tetragonal Cd1 Hg1 S2 (I-42d, No. 122), +1% biaxial strain in the (100) plane by DFT (PBEsol) (remark: without LO-TO splitting) → maximum zone-center phonon frequency (no LO-TO splitting) 283 1/cm
cubic Ag1 Al2 Pd1 (Fm-3m, No. 225) by DFT (PBEsol) → formation energy -0.5 eV per atom
hexagonal Ba1 Cu2 Ni3 (P6/mmm, No. 191) by TM → electronic DOS in a window of about ±0.2 eV centered on the Fermi energy 0.843 states/eV per atom
Ga2CO (P-4m2) by PET-OMat-S (machine-learned potential) → lowest ω_opt(Γ) (< 0 if imaginary) 169.1 1/cm, direction-averaged lattice contribution to the thermal conductivity at 300 K 23.29 W m⁻¹ K⁻¹, lattice thermal conductivity perpendicular to the c axis at 300 K 26.52 W m⁻¹ K⁻¹, κL,c(300 K) 16.82 W m⁻¹ K⁻¹, average lattice thermal conductivity of the isotopically pure crystal at 300 K 23.85 W m⁻¹ K⁻¹
trigonal Hg2 Mg2 S1 Se3 (P3m1, No. 156) by MACE-MPA-0 (machine-learned potential) → cell volume per atom 28 Å³/atom
orthorhombic Mo3 Nb4 Pt1 (Pmmm, No. 47), +4.5% biaxial strain in the (001) plane, other dimensions held by HSE06 hybrid DFT → theoretical Eg 0.0 eV
tetragonal Cu2 In1 Rh1 (P4/mmm, No. 123), +2.4% uniaxial strain along [001], other dimensions held by HSE06 hybrid DFT (remark: without LO-TO splitting) → maximum zone-center phonon frequency (no LO-TO splitting) 212 1/cm
GaAl3B2P6 (P3m1) by DFT (PBEsol) (remark: doubtful) → static relative permittivity 11
rhombohedral Cu1 Ge1 Sb1 Te1 (R3m, No. 160), +3.6% shear strain between [0001] and [11-20] by HSE06 hybrid DFT → electronic DOS in a window of about ±0.2 eV centered on the Fermi energy 0.093 states/eV per atom, strain energy per atom 2.644 meV per atom, τ 0.863 GPa
monoclinic Bi2 Ca1 O2 S2 (Cm, No. 8) by DFT-LDA → hole conductivity effective mass (directional harmonic mean) 0.962 m₀, highest Gamma-point phonon wavenumber of the calculated cell 397.5 1/cm
monoclinic As2 Ga1 In5 Sb4 (C2, No. 5), +3% biaxial strain in the (001) plane by r2SCAN meta-GGA → a-axis lattice constant 14.62 Å, cell length b 6.516 Å, c-axis lattice parameter 8.842 Å, calculated density 5.388 g/cm³, mean NN distance 2.690 Å, smallest first-neighbour distance of arsenic 2.552 Å
tetragonal Au1 Ba1 Ge1 In2 (I4mm, No. 107) by OFR2 → formation energy -0.6 eV per atom
orthorhombic C2 Rh1 Y1 (Amm2, No. 38), +2% uniaxial strain along [010], other dimensions held by DFT-LDA → electronic DOS in a window of about ±0.2 eV centered on the Fermi energy 0.193 states/eV per atom
tetragonal Fe1 In1 Rh2 (P4/mmm, No. 123), at 3 GPa by SevenNet-l3i5 (machine-learned potential) (remark: doubtful: it relaxed to a cell whose proportions differ from the given one's by over 8%; without LO-TO splitting) → maximum zone-center phonon frequency (no LO-TO splitting) 194 1/cm
monoclinic Nb1 Ni1 Pt1 (C2/c, No. 15) by PET-OMat-S (machine-learned potential) → cell volume per atom 15 Å³/atom
monoclinic Ag2 Ba2 Lu2 S5 Se1 (Cm, No. 8) by MACE-MPA-0 (machine-learned potential) → lowest ω_opt(Γ) (< 0 if imaginary) 11.04 1/cm
orthorhombic Cd1 Mg2 O3 (Immm, No. 71) by SCAN+rVV10 → formation energy -2.4 eV per atom
W4C3 (Cmmm) by vdW-DF-cx (remark: doubtful: it includes the strain energy of another functional's geometry) → formation energy 0.0 eV per atom
triclinic Cl2 I4 Sn1 Zr1 (P-1, No. 2) by DFT-LDA → cell volume per atom 32 Å³/atom
monoclinic Lu₂Hf₂O₇ (lutetium hafnate) (C2/m, No. 12) by DD-r2SCANH → theoretical direct gap Eg,dir 7.311 eV
hexagonal Ag1 Zn1 Zr1 (P-6m2, No. 187) by LAK → electronic DOS in a window of about ±0.2 eV centered on the Fermi energy 0.596 states/eV per atom, avg. Fermi velocity vF 4.118 10⁵ m/s
tetragonal Al2 Ti3 Zn1 (P4/mmm, No. 123) by MACE-MPA-0 (machine-learned potential) → lowest ω_opt(Γ) (< 0 if imaginary) 120.3 1/cm
NaAlSe2 (R3m) by PET-OMat-S (machine-learned potential) → second-order elastic constant C44 13.49 GPa, VRH Poisson's ratio 0.289, longitudinal wave velocity of the polycrystalline aggregate 4.358 km s⁻¹, transverse wave speed cT in a polycrystalline solid 2.374 km s⁻¹, Debye temperature from elastic constants 282.6 K
cubic Co4 Ge4 Nb1 Ta3 (P-43m, No. 215), -0.5% uniaxial strain along [110] by HSE06 hybrid DFT (remark: without LO-TO splitting) → maximum zone-center phonon frequency (no LO-TO splitting) 326 1/cm